Computed values

| Formula | Space group | Method | Result |
|---|---|---|---|
| NiCuSb2 | P-3m1, no. 164 | r²SCAN | mean Bader charge (Ni) -0.25 e; mean Bader charge (Cu) 0.03 e; mean Bader charge (Sb) 0.11 e |
| alpha-trisodium phosphate | - | r²SCAN | mean Bader charge (Na) 0.88 e; mean Bader charge (P) 3.84 e; mean Bader charge (O) -1.62 e |
| Fe2Ni3Pd4 | C2/m, no. 12 | r²SCAN | mean Bader charge (Fe) 0.51 e; mean Bader charge (Ni) 0.07 e; mean Bader charge (Pd) -0.30 e |
| Ag2PdPt3S8 | P2/m, no. 10 | r²SCAN | mean Bader charge (Ag) 0.45 e; mean Bader charge (Pd) 0.57 e; mean Bader charge (Pt) 0.48 e; mean Bader charge (S) -0.37 e |